Simulation summary

WMoSi4 in C2/m, (100) face, t_film = 15.7 Å | PET-OMAD-S (machine-learned potential) | surface energy 2.4 J/m²
wurtzite ZnSe in P6_3mc, (10-10) face, t_film = 6.9 Å | MACE-MPA-0 (machine-learned potential) | surface energy 0.3 J/m²; vs experimental value: ZnSe (F-43m): surface energy 0.6 J/m² ((110) face, fracture energy, fracture experiments)
Mg3ZnGe4O12 in C2 | MACE-MPA-0 (machine-learned potential) | volume 11 Å³ per atom
TaNbAsP in Imm2 | GGA-PBEsol | volume 16 Å³ per atom